Simulation summary

Within HSE06 ΔSCF on r2SCAN+rVV10 geometries, an F atom (bonded to N of the surface) of reacted F2 (split into FH2N (with NH2 from the slab, with no bond to the surface) and F (on Si)) on β-Si3N4(0001) (6.0 NH2/nm², 6.0 NH/nm²) (coverage 0.67 × 10¹⁴ cm⁻²) (remark: its lab check passed, but had no case like this; other products may be lower; less sure, as electrons probably drifted into a level that the hole pulls down) is found to have a F 1s binding energy (referenced to the vacuum level of the adsorbate-free surface, calibrated to one measured line) of 690.49 eV.
Within DFT (r2SCAN), C-decorated (21-31) twin boundary in hcp Ru (one solute per 0.93 nm² of boundary area) (remark: only its sign was checked against measurements; the host has moments that may be an artifact) is found to have a change in ideal work of separation per segregant atom, Rice-Wang thermodynamic model, segregant at its most favourable site on either fracture surface (negative if embrittling) of -0.55 eV and a change in work of separation per unit area (solute at its most stable site on either fracture surface) of -0.09 J m-2.
Within rev-vdW-DF2, CH2CHCH2 adsorbed at the (011) face of IrSi with Si termination (axis convention b < a < c) is found to have a nearest surface Si distance from adsorbate C of 1.90 Å, a nearest surface Ir distance from adsorbate C of 2.26 Å, a C-H bond length of the adsorbed species of 1.10 Å and a C–C bond length in the adsorbate of 1.53 Å.
W_Mo–H_ad defect pair in a free-standing trigonal-prismatic (2H) MoS2 monolayer was studied in hybrid DFT (HSE06) (remark: such values missed their lab check), where its ε(+1/0) − Ev equals 1.25 eV, its Ec − ε(+1/0) equals 0.97 eV and its vacuum-referenced (+1/0) charge transition level equals -5.13 eV.
Within rev-vdW-DF2//r2SCAN+rVV10, tetrakis(dimethylamido)hafnium adsorbed on a full inhibitor layer of ethanol (bound by EtOH → C2H5O* + ½ H2; 5.4 per nm²) on clean cobalt (0001) surface (1.47 nm² of surface per supercell) (remark: not checked against measurements) is found to have an E_ads of the molecule (negative = bound) of -0.58 eV.
Within rev-vdW-DF2, CH2N adsorbed on Al/Ni-terminated NiAl(110) is found to have a nearest surface Ni distance from adsorbate C of 2.09 Å, a nearest surface Al distance from adsorbate N of 1.94 Å, a nearest surface Ni distance from adsorbate N of 1.98 Å, a C-H bond length of the adsorbed species of 1.10 Å and a C-N bond length of the adsorbed species of 1.36 Å.
The reaction Si-H + H2 → Si-H + H2 of one molecule with one Si-H bond in hydrogenated amorphous silicon nitride (a-SiN:H, 20 at.% H, Si44N62H26 supercell) (bond with min. ETS among those tested) was studied in rev-vdW-DF2 on r2SCAN+rVV10 geometries (remark: barely checked against measurements; the glass is a bond-switching model; probably about 0.2 eV too low, to judge by coupled cluster on molecules), where its energy barrier relative to the most stable pre-reaction complex at the bond equals 1.97 eV.
Within r2SCAN molecular dynamics, a primary N recoil in hexagonal aluminum nitride (P63mc, hexagonal) (WZ, PKA coordinated by 4 Al, 192 atoms, 0 K, [-0.79 -0.21 1 -0.34] recoil, 40° to a PKA→bonded neighbor vector, impact parameter b = 1.2 Å for Al 1.5 Å downrange) (remark: not checked against measurements) is found to have a stored defect energy after relaxation (29.7 eV PKA) of 9.41 eV.
the gas-phase ion-pair formation e⁻ + AsH2(OiPr) → AsH2⁻ + OiPr⁺ (rearranged) + e⁻ was studied in ωB97M-V//ωB97X-D3(BJ) (remark: not checked against measurements), where its thermochemical threshold at 0 K equals 7.19 eV.
Within LAK ΔSCF on r2SCAN geometries, a Zn atom (neighbours O at 1.93, 2.10 and 2.13 Å; H at 1.62 Å; nearest metal Zn at 2.87 Å; 1.62 Å from the defect) at an O vacancy holding two H (charge +2; as one H on metal and a hydroxyl; the missing O was bonded to 3 Zn; nearest metals Zn at 1.8 Å, Zn at 2.2 Å, Zn at 2.5 Å, Zn at 3.2 Å and In at 3.7 Å) in amorphous InGaZnO4 cooled from the melt at 270 K/ps (remark: not checked against measurements; a learned potential made the glass; without the cell's charged background, about 0.2 eV higher per unit of positive charge) is found to have a XPS chemical shift ΔEb of the Zn 2p level relative to its mean in the defect-free film of 0.82 eV.
orthorhombic nickel monosilicide (Pnma, orthorhombic) ((101) surface orientation, in-plane transport direction orthogonal to [010], no grain boundaries, purely diffuse surface scattering) was studied in r2SCAN + a Boltzmann size-effect model (remark: not checked against measurements; its bulk resistivity comes from a calculation that missed its lab check), where its ρ_film (5 nm, 295 K) equals 23.9 μΩ-cm, its ρ_film (10 nm, 295 K) equals 17.0 μΩ-cm and its ρ_film (20 nm, 295 K) equals 13.1 μΩ-cm.
Within RPBE//rev-vdW-DF2, scission of surface-bound Mo(C6H6)2 into surface-bound Mo(C6H6) and C6H6 on Mo(110) predosed with H to 11.4 atoms/nm² (slab area 1.75 × 10⁻¹⁴ cm² per cell) (remark: any barrier to entering the layer is left out; DFT didn't follow the whole path) is found to have a transition-state energy referenced to the vapour-phase reactant of 1.52 eV.